Computed values

## Mg2Pd10AlGa3 (Amm2)
r²SCAN results
average volume per atom: 14.8 Å³ per atom

## cesium potassium vanadium nitride (Cs<sub>3</sub>KV<sub>4</sub>N<sub>8</sub>) (P-4m2, No. 115)
r²SCAN results
average volume per atom: 17.9 Å³ per atom

## Rh-Pd compound Rh<sub>3</sub>Pd (P4/mmm, No. 123), Ru atom occupying a Rh lattice site (next to 12 Rh), 1/24 substitution
r²SCAN+SOC results
remark: doubtful: it includes the strain energy of another functional's geometry
substitution energy: -0.12 eV

## MgBe2P2 (P-3m1), (11-20) surface, 5.4 Å film
WC results
remark: doubtful: it includes the strain energy of another functional's geometry
surface formation energy: 1.24 J/m^2

## Nb-W-Mo compound NbWMo<sub>3</sub> (I4mm, No. 107)
PET-OMat-S (machine-learned potential) results
compression modulus: 241 GPa

## Mg-Au-In compound Mg<sub>2</sub>AuIn (P4/mmm, No. 123), neutral Mg vacancy, 32-atom simulation cell, with respect to the elemental phases
r²SCAN+D3(BJ)+SOC results
remark: doubtful: it includes the strain energy of another functional's geometry
ΔE<sub>f</sub>: 1.35 eV

## Bi<sub>2</sub>SSe<sub>2</sub>, freestanding sheet
WC results
remark: doubtful
electron affinity: 5.31 eV

## yttrium copper silicide (YCu<sub>2</sub>Si<sub>2</sub>) (I4/mmm, No. 139), (100)-oriented surface, 3.9 Å slab
LDA results
work function φ: 4.30 eV

## Ge7C (Pmm2)
r²SCAN results
lattice parameter a: 3.814 Å
cell length b: 7.672 Å
cell length c: 5.398 Å

## V3Mo3Sb2 (R32)
HSE06 results
D(E) averaged from about 0.2 eV below to about 0.2 eV above E<sub>F</sub>: 0.536 states/eV per atom

## La-Y compound La<sub>3</sub>Y<sub>2</sub> (R-3m, No. 166)
PET-OMAD-S (machine-learned potential) results
formation energy per atom: 0.07 eV/atom

## Ca-Y-Rh compound CaY<sub>2</sub>Rh<sub>9</sub> (C2/m, No. 12), neutral C interstitial defect, 36-atom simulation cell
HSE06 results
D(E) averaged from about 0.4 eV below to about 0.4 eV above E<sub>F</sub>: 0.602 states/eV per atom